DFT results

compound & case & functional & remark & spin-up minus spin-down s-electron count in the atomic PAW sphere [electrons] & p spin population ρ_p inside the atom's PAW sphere [electrons] & local d spin magnetization in the PAW sphere [electrons] \\
\hline
a-InGaZnO4 & Ga atom (neighbours O at 1.82, 1.85, 1.87 and 1.91 Å; nearest metal Ga at 3.04 Å; 4.22 Å from the defect) at an O vacancy (charge +1; the missing O was bonded to 1 In and 2 Ga; nearest metals Ga at 2.2 Å, In at 2.3 Å, Ga at 2.9 Å, In at 2.9 Å and Zn at 3.6 Å) & HSE06 on r2SCAN geometries & a learned potential made the glass; this form is never the stable one in HSE06 & 0.003 & 0.003 & 0.001 \\